Computed values

At the HSE06 on r²SCAN geometries level, an In atom (bonded to 5 O; to 6 O without the defect; 3.21 Å from the defect) at an O vacancy (charge +2; the missing O was bonded to 3 Ga; nearest metals Ga at 2.1 Å, Ga at 2.4 Å, Ga at 2.5 Å, In at 3.2 Å and Ga at 3.3 Å) in amorphous indium gallium oxide with an atomic In:Ga ratio of 1:2 (remark: such values missed their lab check, which had only other elements; a learned potential made the glass) shows a quadrupole coupling C_Q of ¹¹⁵In of -391 MHz.

According to RPBE//rev-vdW-DF2, the elementary step SiCl4* → SiCl3* + Cl* on the Cl-precovered (4.4 per nm²) Si-terminated Mo3Si(110) surface (supercell area of 1.35 nm²) (remark: DFT didn't follow the whole path; the reactant is unbound in this method, so this means little) has an activation barrier from the adsorbed reactant of 0.58 eV.

According to DFT-PBEsol, polar o-ZrO2 with 6.25% of the cations replaced by Nd and 1.56% of the O sites left vacant as compensation (epitaxial constraint: polar phase (001), biaxial strain +2%, orientation of lowest energy for this phase, 1 SQS, Zr30Nd2O63) (remark: not checked against measurements) has a shortest edge of the pseudocubic cell of 5.015 Å, a middle edge of the pseudocubic cell of 5.175 Å and a longest edge of the pseudocubic cell of 5.385 Å.

According to r²SCAN + harmonic transition-state theory, a regular O atom near the interface of HfO2 on Si(001) (0.0 Å into the Si from interface 1, the upper (001) face of Si against HfO2, total charge +1, reaction: H in a bond of the channel → H on the interface's O) (remark: one path at one site in one model; an end point may not be fully relaxed; the products have a lower arrangement; only H's modes are counted; no tunnelling; not checked against measurements) has a kinetic isotope effect on the reverse rate, hydrogen over deuterium (at 125 °C) of 4.9 and a kinetic isotope effect on the reverse rate, hydrogen over deuterium (at 400 °C) of 2.6.

At the DFT (r2SCAN) level, the nearest metal to an H on metal at an O vacancy holding one H (charge -1; with two electrons trapped on metals) in amorphous In-Zn oxide (In:Zn = 2:1) (remark: such values missed their lab check; a learned potential made the glass; most sites may ionize in a larger cell; some sites aren't minima in HSE06; some sites include a lasting rearrangement of the glass; most sites are probably less stable than at charge +1) shows a size of the quadrupole coupling C_Q of ⁶⁷Zn (mean over 8 sites where that is Zn) of 19.0 MHz, a size of the quadrupole coupling C_Q of ⁶⁷Zn (lowest of 8 sites where that is Zn) of 9.3 MHz, a size of the quadrupole coupling C_Q of ⁶⁷Zn (highest of 8 sites where that is Zn) of 31.1 MHz and a scatter (1σ) of the size of the quadrupole coupling C_Q of ⁶⁷Zn (over 8 sites where that is Zn) of 6.7 MHz.

According to r²SCAN-D4/SMD//B3LYP-D4, OH⁻-mediated Si–Si scission of SiF3-SiF3 (a cluster representing silicon) in aqueous medium (3 added explicit waters, c(etchant) = 1 mol/L, along the associative path) (remark: this method missed its lab check; the vibrations don't confirm a saddle) has a Gibbs energy of the third transition state relative to the separated reactants (Si-O forms, 25 °C) of -63.6 kJ/mol.

According to hybrid DFT (HSE06), the (F_{O}–v_{Ga}) defect complex in beta-gallia (charge 0, spin 1, on the Ga site with 4 O at a mean 1.84 Å and the O site with 3 Ga at a mean 1.91 Å, about C1 symmetry, nucleus: F with 2 Ga at 1.95 to 1.97 Å, part of the defect, 7.39 Å from the atom with the most spin) (remark: in a test radical the isotropic part was over 25% off the all-electron value) has an isotropic ¹⁹F hyperfine coupling a of -0.09 MHz and an axial ¹⁹F hyperfine coupling b (A∥ = a + 2b) of 1.22 MHz.

According to HSE06-D3(BJ)//r²SCAN+rVV10, the reaction SiH3* → SiH3(g) (desorption of a radical) at a surface C atom on otherwise H-covered diamond(110) (a neighbouring C bears H, 1.07 nm² cell) (remark: not checked against measurements) has a desorption energy of 2.92 eV.

At the ωB97X-D3(BJ) level, gaseous Co(tBu-dad)2⁺ (triplet, cation of: bis(1,4-di-tert-butyl-1,4-diazabutadiene)cobalt) shows a shortest Co-N distance (center to ligand) of 1.960 Å, a longest Co-N distance (center to ligand) of 2.093 Å, a smallest N-Co-N angle of 81 degrees and a largest N-Co-N angle of 125 degrees.

At the r²SCAN ΔSCF on r²SCAN+rVV10 geometries level, a surface Cu atom (bonded to 9 Cu, and to C of the adsorbate; 0.2 Å above the adsorbate-free surface's top heavy atom; one of 2 alike) beside the adsorbed product of the step W(CO)6 → W(CO)5* + CO* on pristine Cu(111) (θ = 1.14 nm⁻²) (remark: its lab check passed, but had no case like this; the product may have lower forms) shows a core-level Cu 2p3/2 binding energy (from the Fermi level, calibrated to one measured line) of 932.66 eV, a core-level Cu 2p3/2 binding-energy shift (relative to the substrate's own line) of -0.15 eV, an initial-state part of the Cu 2p3/2 shift (relative to the substrate's own line) of -0.20 eV and a final-state (screening) part of the Cu 2p3/2 shift (relative to the substrate's own line) of 0.05 eV.

At the rev-vdW-DF2 + harmonic transition-state theory level, N diffusing inward at the Si-terminated C49-TiSi2(021) surface (axes a < c < b, the most weakly bound atom of an adsorbed layer of 4.9 N atoms/nm² (4 per cell), with the others left on the surface, from its most stable site on the surface to that up to 2.37 Å deep) (remark: not checked against measurements; the real surface would probably be partly covered by its own adatoms) shows a log10 of the rate constant in s⁻¹ (200 °C) of -1.0, a log10 of the rate constant in s⁻¹ (300 °C) of 1.4 and a log10 of the rate constant in s⁻¹ (400 °C) of 3.1.

At the rev-vdW-DF2 level, HF adsorbate on Ni2Al3(10-11), Al-terminated (remark: this method missed its lab check on binding energies) shows a harmonic free energy of adsorption at 10 Pa (200 °C) of 0.60 eV, a harmonic free energy of adsorption at 10 Pa (300 °C) of 0.80 eV and a harmonic free energy of adsorption at 10 Pa (400 °C) of 1.00 eV.

At the ωB97M-V/SMD//B3LYP-D4 with no outer waters and a literature proton hydration energy level, the aqueous half-reaction [VOF(OH)2] + H2O + e⁻ ⇌ [VOF(OH)2(H2O)]⁻ (remark: this method missed its lab check; the method's mean absolute error on like measurements is 0.49 V) shows a standard reduction potential vs SHE of 0.56 V.

According to HISS, the N_Si defect near the polar-face SiO2/4H-SiC interface (0.6 Å from the SiO2/4H-SiC(000-1) interface (C face, interface 2), on the SiC side, site bonded to 4 C) (remark: one site in one model; shallow levels aren't counted; includes a wider rearrangement of the stack) has a stable charge with the Fermi level at the VBM of 4H-SiC of 1 e and a stable charge with the Fermi level at the CBM of 4H-SiC of -1 e.

At the LC-ωPBE-D3(BJ)/SMD//B3LYP-D4 level, the aqueous cleavage of the Si-O bond of Si(OH)3-OPO(OH)2 (a cluster model of phosphosilicate glass) by OH⁻ with N(CH3)4⁺ (3 additional explicit water molecules, 1 M preassociated etchant, alternative associative pathway, not the lowest path found) (remark: this method missed its lab check) shows a Gibbs energy barrier at 25 °C (largest rise from the reactants or any minimum reached first) of 51.6 kJ/mol.

According to B2GP-PLYP-D3(BJ)//ωB97X-D3(BJ), gaseous NbF5(NMe3) (name: pentafluoro(trimethylamine)niobium) (remark: not checked against measurements) has a vertical ionization energy of 11.15 eV, an adiabatic ionization energy (the cation is in loosely held pieces) of 8.79 eV, a vertical electron affinity of 0.56 eV, an adiabatic electron affinity of 1.33 eV and an anion vertical detachment energy of 1.92 eV.

At the HISS level, Ge on Hf's site near the interface of monoclinic HfO2(001) on amorphous SiO2 (m-HfO2, 0.5 Å from interface 2, 7×O coordination) (remark: one site in one model; a metastable level in HSE06; includes a wider rearrangement of the stack; involves a charge at which the stack's own anions bond to each other; the same calculation in HSE06 missed its lab check) shows a transition level above valence band of monoclinic HfO2 (+2/+1) of 2.37 eV.

According to r²SCAN on HSE06 geometries, the (Ba_{Hf}–C_{O}) defect complex in monoclinic hafnium dioxide (P2_1/c) (charge +1, spin 1/2, on the O site with 3 Hf at a mean 2.08 Å, about C1 symmetry, nucleus: Hf with 6 O at 2.07 to 2.22 Å and 1 C at 2.37 Å, 2.37 Å from the atom with the most spin) (remark: this charge is never the stable one) has a net spin on the atom (in its Voronoi cell) of 0.013 electrons.

At the DFT (r2SCAN) level, argon at the Σ5 (310)[001] symmetric tilt grain boundary in bcc molybdenum (most open Mo substitutional site, solute coverage 1/0.78 nm⁻²) (remark: this method missed its lab check) shows a segregation energy from a substitutional site in bulk Mo (negative if bound) of -1.83 eV.

According to RPBE//rev-vdW-DF2, CH3O adlayer on the Rh(100) surface (supercell area of 1.16 nm²) has a mean formation energy per adsorbate (0.9 per nm², against CH4(g), H2O(g) and H2(g)) of 1.45 eV, a mean formation energy per adsorbate (2.6 per nm², against CH4(g), H2O(g) and H2(g)) of 1.52 eV, a mean formation energy per adsorbate (4.3 per nm², against CH4(g), H2O(g) and H2(g)) of 1.54 eV, a mean formation energy per adsorbate (6.0 per nm², against CH4(g), H2O(g) and H2(g)) of 1.58 eV, a mean formation energy per adsorbate (6.9 per nm², against CH4(g), H2O(g) and H2(g)) of 1.60 eV and a mean formation energy per adsorbate (7.7 per nm², against CH4(g), H2O(g) and H2(g)) of 1.73 eV.

At the DFT (r2SCAN) level, an O atom (bonded to 1 In and 3 Zn; 3.35 Å from the defect) at an O vacancy holding one H (charge -1; as H on metal; the missing O was bonded to 2 In and 1 Zn; nearest metals In at 1.7 Å, Zn at 1.8 Å, In at 2.6 Å, Zn at 2.8 Å and In at 3.0 Å) in amorphous In-Zn oxide (In:Zn = 1:5) (remark: such values missed their lab check; a learned potential made the glass; it may ionize in a larger cell; metals trap two of the electrons, and in HSE06 such forms are almost never as stable as charge +1) shows a quadrupole coupling C_Q of ¹⁷O of -2.59 MHz and a field-gradient asymmetry η of 0.18.

At the BEEF-vdW on rescaled rev-vdW-DF2 geometries level, subsurface interstitial N under the Ru(10-10) surface (the most weakly bound atom of an adsorbed layer of 10.1 N atoms/nm² (7 per cell), with the others left on the surface, most stable site up to 2.15 Å deep) (remark: the same calculation in rev-vdW-DF2 missed its lab check on pure metals; metastable, as a structure with another adatom moved lies lower; reference state: metastable, as a structure with two adatoms bonded lies lower) shows an energy relative to N on the surface of 0.52 eV.

At the PBE0-D3(BJ)//ωB97X-D3(BJ) level, the gas-phase ion-pair formation e⁻ + CoCp(NMe3) → Co(NMe3)⁺ + Cp⁻ + e⁻ (remark: not checked against measurements) shows a thermochemical threshold energy at 0 K of 7.40 eV.

At the DFT-PBEsol level, the band of the Ga-O stretch of OH bonded to Ga and In (one mode per cell) at the reacting site after the step O-SiH2(NHtBu)* + H2O → O-SiH2(OH)* + tBuNH2 (earlier: SiH2(NHtBu)2 binds at O-H and loses NHtBu as tBuNH2) on OH-terminated amorphous InGaZnO4 (6.9 OH nm⁻²) (1.2 nm² surface cell) (remark: not checked against measurements; one small patch, and a learned potential made the glass; the product may have lower forms) shows an infrared intensity (per cell, field normal to the surface) of 1.7 km/mol.

At the rev-vdW-DF2 level, the band of the symmetric Ir-O stretch of O bonded to three Ir (one mode per cell) at the reacting site after the step OH* → O* + H* (earlier: OH is adsorbed alone) on bare Ir(111) surface (1.0 nm² surface cell) (remark: the product may have lower forms) shows a mean length of the stretching bonds of 2.057 Å.

According to r²SCAN+rVV10, a surface O atom (bonded to H and Zn, and to Zr of the adsorbate; donating an H bond to O; level with the adsorbate-free surface's top heavy atom) beside the adsorbed product of the step O-H* + Zr(NMe2)4 → O-Zr(NMe2)3* + HNMe2 on hydroxylated wurtzite ZnO(10-10), with 3.0 terminal OH, 3.0 bridging OH and 3.0 H2O per nm² (coverage 0.75 per nm²) (remark: the product may have lower forms) has a bond length O-H of 0.99 Å, a bond length O-Zn of 1.94 Å, a bond length O-Zr (to the adsorbate) of 2.13 Å and a hydrogen-bond length from H to its acceptor (donated to O) of 1.74 Å.

According to DD-r²SCAN, the (Ca_{Ga}–v_{Ga}) defect complex in α-gallium mononitride (overall spin moment 2 μB when the defect charge is +2, 1 μB when it is +1) (remark: the same atoms are lower as another defect; the carrier changes its orbital on the way; such barriers missed their lab check, and real ones can be far lower) has a Marcus capture barrier (electron capture at charge +2) of 1.86 eV, a classical capture barrier from the configuration-coordinate curves (hole capture at charge +1) of 0.00 eV and a Marcus capture barrier (hole capture at charge +1) of 0.00 eV.

At the HSE06 ΔSCF on r²SCAN+rVV10 geometries level, an O atom (bonded to O, and to 2 Ga of the surface) of intact adsorbed O2 on pristine GaAs (110) facet (θ = 0.74 nm⁻²) (remark: not checked against measurements; a bond of the surface opens; less sure, as electrons probably drifted into a level that the hole pulls down) shows a core-level O 1s binding-energy shift (relative to O bonded to 2 H in gaseous H2O) of -3.23 eV.

According to HSE06 ΔSCF on r²SCAN+rVV10 geometries, a Cl atom (bonded to Mo; accepting an H bond from O; Cl-Mo 2.36 Å) of intact adsorbed MoO2Cl2 on amorphous Ta2O5 surface at a coverage of 4.7 OH per nm² (θ = 0.79 nm⁻²) (remark: its lab check passed, but had no case like this; one small patch, and a learned potential made the glass; the surface is metastable, as it has a lower form) has a core-level Cl 2p3/2 binding energy (from the vacuum level of the adsorbate-free surface, calibrated to one measured line) of 203.43 eV.

At the rev-vdW-DF2 level, the reaction 5 Mo(C6H6)2(g) + 3 SiH3CH3(g) → Mo5Si3(s) + 21/2 C6H6(g) + 15/2 H2(g) (remark: this method missed its lab check, putting depositions too far uphill) shows an electronic reaction energy of -8.57 eV, a reaction free energy with each gas at 1 bar (200 °C) of -15.33 eV, a reaction free energy with each gas at 1 bar (300 °C) of -16.61 eV and a reaction free energy with each gas at 1 bar (400 °C) of -17.89 eV.

At the r²SCAN+rVV10 level, the reaction O-Ga(NMe2)2* + NH3 → O-Ga(NH2)(NMe2)* + HNMe2 (co-reactant's ligand exchange; following O-H* + Ga(NMe2)3 → O-Ga(NMe2)2* + HNMe2; the grafted Ga is bonded to one O and one OH of the surface) on (101)-oriented alpha-cristobalite SiO2 with a silanol number of 4.9 OH/nm2 (all single silanols) (cell area 1.63 nm²) (remark: this method missed its lab check on barriers; a barrierless path may exist; a higher saddle may lie on the way; the saddle covers only a later part of the step; the saddle covers only part of the step) shows a reverse barrier (from the adsorbed products) of 0.17 eV.

At the G0W0@ωB97X-D3(BJ)//ωB97X-D3(BJ) level, gaseous GeMe3(NC4H8) (name: trimethyl(pyrrolidino)germane) (remark: not checked against measurements) shows a binding energy of occupied level 15 (counted from the highest, with levels of like energy grouped) of 22.0 eV, a binding energy of occupied level 16 (counted from the highest, with levels of like energy grouped) of 22.7 eV, a binding energy of occupied level 17 (counted from the highest, with levels of like energy grouped) of 23.0 eV, a binding energy of occupied level 18 (counted from the highest, with levels of like energy grouped) of 23.8 eV and a binding energy of occupied level 19 (counted from the highest, with levels of like energy grouped) of 27.6 eV.